Calculated properties

HSE06-D3(BJ)//r2SCAN+rVV10 gives a neutral Te atom on Si's site in clean Si(001)-2×1, strained by +3.0% in its plane (2.51 nm² cell) (remark: r2SCAN+rVV10 missed its lab check; its electronic state is in doubt) an energy change on moving the atom from the ninth to the third layer, between dimer rows of -0.78 eV, an E_seg, 9th → 3rd layer, under a dimer row (negative if favorable) of -0.73 eV, an energy of the atom in the fourth layer between the dimer rows relative to the ninth layer of -0.71 eV and an E_seg, 9th → 6th layer (negative if favorable) of -0.43 eV.